First-principles data

Formula & Space group & Functional & Result \\
\hline
Sr2MgAu3Ga4 & P-4m2 & r²SCAN & ω_p 5.25 eV; root-mean-square Fermi velocity 7.05 ×10⁵ m/s; ρ_0λ product 12.9 ×10⁻¹⁶ Ω m²; ω_p,min 4.30 eV; largest intraband plasma frequency 5.67 eV; product of bulk resistivity and mean free path (ρ_0λ) along the optimal axis 10.7 ×10⁻¹⁶ Ω m² \\
Y16Mg3Pd4Al & R3m & r²SCAN & ω_p 1.22 eV; root-mean-square Fermi velocity 1.32 ×10⁵ m/s; ρ_0λ product 49.2 ×10⁻¹⁶ Ω m²; ω_p,min 1.17 eV; largest intraband plasma frequency 1.25 eV; product of bulk resistivity and mean free path (ρ_0λ) along the optimal axis 47.4 ×10⁻¹⁶ Ω m² \\
TiNiAu2 & Pmmn & r²SCAN & ω_p 3.23 eV; root-mean-square Fermi velocity 3.59 ×10⁵ m/s; ρ_0λ product 18.6 ×10⁻¹⁶ Ω m²; ω_p,min 1.83 eV; largest intraband plasma frequency 4.11 eV; product of bulk resistivity and mean free path (ρ_0λ) along the optimal axis 11.1 ×10⁻¹⁶ Ω m² \\
RhIr2Pt6 & Fmmm & r²SCAN & ω_p 6.76 eV; root-mean-square Fermi velocity 4.36 ×10⁵ m/s; ρ_0λ product 5.32 ×10⁻¹⁶ Ω m²; ω_p,min 6.43 eV; largest intraband plasma frequency 6.92 eV; product of bulk resistivity and mean free path (ρ_0λ) along the optimal axis 5.08 ×10⁻¹⁶ Ω m² \\
LaAgAuGe2 & I-4m2 & r²SCAN & ω_p 4.46 eV; root-mean-square Fermi velocity 7.78 ×10⁵ m/s; ρ_0λ product 19.9 ×10⁻¹⁶ Ω m² \\
PdAg6Zn10 & P-31m & r²SCAN & ω_p 5.94 eV; root-mean-square Fermi velocity 9.50 ×10⁵ m/s; ρ_0λ product 14.1 ×10⁻¹⁶ Ω m²; ω_p,min 5.36 eV; largest intraband plasma frequency 6.96 eV; product of bulk resistivity and mean free path (ρ_0λ) along the optimal axis 10.8 ×10⁻¹⁶ Ω m² \\
UPu2F8 & C2/m & r2SCAN+U & ω_p 0.36 eV; root-mean-square Fermi velocity 0.28 ×10⁵ m/s; ρ_0λ product 111 ×10⁻¹⁶ Ω m²; ω_p,min 0.21 eV; largest intraband plasma frequency 0.50 eV; product of bulk resistivity and mean free path (ρ_0λ) along the optimal axis 59.7 ×10⁻¹⁶ Ω m² \\
Pt2Cu2Au & Cmmm & r²SCAN & ω_p 6.47 eV; root-mean-square Fermi velocity 6.24 ×10⁵ m/s; ρ_0λ product 8.20 ×10⁻¹⁶ Ω m²; ω_p,min 5.13 eV; largest intraband plasma frequency 7.14 eV; product of bulk resistivity and mean free path (ρ_0λ) along the optimal axis 6.90 ×10⁻¹⁶ Ω m² \\
Hg2(H2S)(SH) & P1 & r2SCAN+rVV10 & ω_p 2.85 eV; root-mean-square Fermi velocity 9.44 ×10⁵ m/s; ρ_0λ product 57.0 ×10⁻¹⁶ Ω m²; ω_p,min 0.43 eV; largest intraband plasma frequency 4.88 eV; product of bulk resistivity and mean free path (ρ_0λ) along the optimal axis 19.5 ×10⁻¹⁶ Ω m² \\
Ni2ZnGe & P4/mmm & r²SCAN & ω_p 6.61 eV; root-mean-square Fermi velocity 6.81 ×10⁵ m/s; ρ_0λ product 7.90 ×10⁻¹⁶ Ω m²; ω_p,min 6.30 eV; largest intraband plasma frequency 7.19 eV; product of bulk resistivity and mean free path (ρ_0λ) along the optimal axis 7.39 ×10⁻¹⁶ Ω m² \\
Y2Pd4Pt2B & I4/mmm & r²SCAN & ω_p 3.24 eV; root-mean-square Fermi velocity 3.70 ×10⁵ m/s; ρ_0λ product 19.7 ×10⁻¹⁶ Ω m²; ω_p,min 2.75 eV; largest intraband plasma frequency 3.46 eV; product of bulk resistivity and mean free path (ρ_0λ) along the optimal axis 17.4 ×10⁻¹⁶ Ω m² \\
CrMnNi2 & I4/mmm & r²SCAN & ω_p 2.85 eV; root-mean-square Fermi velocity 2.27 ×10⁵ m/s; ρ_0λ product 20.1 ×10⁻¹⁶ Ω m²; ω_p,min 1.53 eV; largest intraband plasma frequency 3.32 eV; product of bulk resistivity and mean free path (ρ_0λ) along the optimal axis 15.8 ×10⁻¹⁶ Ω m² \\
Y2Pt2In3 & C2/m & r²SCAN & ω_p 4.00 eV; root-mean-square Fermi velocity 4.31 ×10⁵ m/s; ρ_0λ product 15.0 ×10⁻¹⁶ Ω m²; ω_p,min 3.62 eV; largest intraband plasma frequency 4.40 eV; product of bulk resistivity and mean free path (ρ_0λ) along the optimal axis 13.1 ×10⁻¹⁶ Ω m² \\
TaNi5Zn2 & I4/mmm & r²SCAN & ω_p 3.13 eV; root-mean-square Fermi velocity 3.79 ×10⁵ m/s; ρ_0λ product 20.2 ×10⁻¹⁶ Ω m²; ω_p,min 2.73 eV; largest intraband plasma frequency 3.31 eV; product of bulk resistivity and mean free path (ρ_0λ) along the optimal axis 17.4 ×10⁻¹⁶ Ω m² \\
SrNi2RuGa4 & R-3m & r²SCAN & ω_p 3.87 eV; root-mean-square Fermi velocity 4.52 ×10⁵ m/s; ρ_0λ product 17.1 ×10⁻¹⁶ Ω m²; ω_p,min 1.61 eV; largest intraband plasma frequency 4.61 eV; product of bulk resistivity and mean free path (ρ_0λ) along the optimal axis 12.3 ×10⁻¹⁶ Ω m² \\
ScPd6Pt & P4/mmm & r²SCAN & ω_p 3.91 eV; root-mean-square Fermi velocity 2.99 ×10⁵ m/s; ρ_0λ product 11.9 ×10⁻¹⁶ Ω m²; ω_p,min 3.75 eV; largest intraband plasma frequency 3.98 eV; product of bulk resistivity and mean free path (ρ_0λ) along the optimal axis 11.8 ×10⁻¹⁶ Ω m² \\
Ba3SrCa3 & P6/mmm & r²SCAN & ω_p 1.05 eV; root-mean-square Fermi velocity 1.71 ×10⁵ m/s; ρ_0λ product 87.2 ×10⁻¹⁶ Ω m²; ω_p,min 0.91 eV; largest intraband plasma frequency 1.28 eV; product of bulk resistivity and mean free path (ρ_0λ) along the optimal axis 62.6 ×10⁻¹⁶ Ω m² \\
Y5RuRh4 & P4/mmm & r²SCAN & ω_p 4.17 eV; root-mean-square Fermi velocity 6.01 ×10⁵ m/s; ρ_0λ product 18.6 ×10⁻¹⁶ Ω m²; ω_p,min 3.97 eV; largest intraband plasma frequency 4.55 eV; product of bulk resistivity and mean free path (ρ_0λ) along the optimal axis 18.4 ×10⁻¹⁶ Ω m² \\
SrInAl & C2/m & r²SCAN & ω_p 2.64 eV; root-mean-square Fermi velocity 5.49 ×10⁵ m/s; ρ_0λ product 42.0 ×10⁻¹⁶ Ω m²; ω_p,min 2.04 eV; largest intraband plasma frequency 3.11 eV; product of bulk resistivity and mean free path (ρ_0λ) along the optimal axis 32.6 ×10⁻¹⁶ Ω m² \\
double perovskite Ca2MnReO6 & P21/c & r2SCAN+U & ω_p 0.30 eV; root-mean-square Fermi velocity 0.91 ×10⁵ m/s; ρ_0λ product 552 ×10⁻¹⁶ Ω m²; ω_p,min 0.24 eV; largest intraband plasma frequency 0.36 eV; product of bulk resistivity and mean free path (ρ_0λ) along the optimal axis 424 ×10⁻¹⁶ Ω m² \\
Zr2CoPt & Amm2 & r²SCAN & ω_p 2.61 eV; root-mean-square Fermi velocity 2.70 ×10⁵ m/s; ρ_0λ product 21.9 ×10⁻¹⁶ Ω m²; ω_p,min 2.38 eV; largest intraband plasma frequency 2.75 eV; product of bulk resistivity and mean free path (ρ_0λ) along the optimal axis 18.6 ×10⁻¹⁶ Ω m² \\
Ni6Ga2H & Fm-3m & r²SCAN & ω_p 3.22 eV; root-mean-square Fermi velocity 2.37 ×10⁵ m/s; ρ_0λ product 13.6 ×10⁻¹⁶ Ω m²; current spin polarization -7 % \\
Sr4Cu3Au & Pmm2 & r²SCAN & ω_p 3.96 eV; root-mean-square Fermi velocity 5.49 ×10⁵ m/s; ρ_0λ product 18.9 ×10⁻¹⁶ Ω m²; ω_p,min 2.94 eV; largest intraband plasma frequency 4.73 eV; product of bulk resistivity and mean free path (ρ_0λ) along the optimal axis 14.2 ×10⁻¹⁶ Ω m² \\
Ca2Cu17 & R-3m & r²SCAN & ω_p 5.17 eV; root-mean-square Fermi velocity 6.71 ×10⁵ m/s; ρ_0λ product 13.2 ×10⁻¹⁶ Ω m²; ω_p,min 4.94 eV; largest intraband plasma frequency 5.60 eV; product of bulk resistivity and mean free path (ρ_0λ) along the optimal axis 12.0 ×10⁻¹⁶ Ω m² \\
Sr2RhIr3Ge4 & P-4m2 & r²SCAN & ω_p 3.81 eV; root-mean-square Fermi velocity 4.89 ×10⁵ m/s; ρ_0λ product 17.8 ×10⁻¹⁶ Ω m²; ω_p,min 1.81 eV; largest intraband plasma frequency 4.49 eV; product of bulk resistivity and mean free path (ρ_0λ) along the optimal axis 12.9 ×10⁻¹⁶ Ω m² \\
Mg2MnRhAs2 & Ibam & r²SCAN & ω_p 1.70 eV; root-mean-square Fermi velocity 1.84 ×10⁵ m/s; ρ_0λ product 34.0 ×10⁻¹⁶ Ω m²; ω_p,min 1.53 eV; largest intraband plasma frequency 1.84 eV; product of bulk resistivity and mean free path (ρ_0λ) along the optimal axis 29.8 ×10⁻¹⁶ Ω m² \\
IrSn2 & Fm-3m & r²SCAN & ω_p 6.03 eV; root-mean-square Fermi velocity 8.64 ×10⁵ m/s; ρ_0λ product 12.1 ×10⁻¹⁶ Ω m² \\
Zr8Al2C3N3 & P-3m1 & r²SCAN & ω_p 2.62 eV; root-mean-square Fermi velocity 3.89 ×10⁵ m/s; ρ_0λ product 29.4 ×10⁻¹⁶ Ω m²; ω_p,min 1.90 eV; largest intraband plasma frequency 2.91 eV; product of bulk resistivity and mean free path (ρ_0λ) along the optimal axis 24.4 ×10⁻¹⁶ Ω m² \\
Y4Pt3Ga16 & P4/mmm & r²SCAN & ω_p 3.37 eV; root-mean-square Fermi velocity 5.95 ×10⁵ m/s; ρ_0λ product 27.4 ×10⁻¹⁶ Ω m²; ω_p,min 2.15 eV; largest intraband plasma frequency 3.84 eV; product of bulk resistivity and mean free path (ρ_0λ) along the optimal axis 21.6 ×10⁻¹⁶ Ω m² \\
KTl3(CO3)4 & R32 & r²SCAN & ω_p 1.77 eV; root-mean-square Fermi velocity 2.76 ×10⁵ m/s; ρ_0λ product 44.9 ×10⁻¹⁶ Ω m²; ω_p,min 1.59 eV; largest intraband plasma frequency 2.09 eV; product of bulk resistivity and mean free path (ρ_0λ) along the optimal axis 31.6 ×10⁻¹⁶ Ω m² \\
YAgIn6 & Cmmm & r²SCAN & ω_p 5.51 eV; root-mean-square Fermi velocity 7.74 ×10⁵ m/s; ρ_0λ product 13.7 ×10⁻¹⁶ Ω m²; ω_p,min 4.98 eV; largest intraband plasma frequency 5.79 eV; product of bulk resistivity and mean free path (ρ_0λ) along the optimal axis 12.5 ×10⁻¹⁶ Ω m² \\
TiIrP & P21/m & r²SCAN & ω_p 1.88 eV; root-mean-square Fermi velocity 2.30 ×10⁵ m/s; ρ_0λ product 34.6 ×10⁻¹⁶ Ω m²; ω_p,min 1.19 eV; largest intraband plasma frequency 2.59 eV; product of bulk resistivity and mean free path (ρ_0λ) along the optimal axis 19.5 ×10⁻¹⁶ Ω m² \\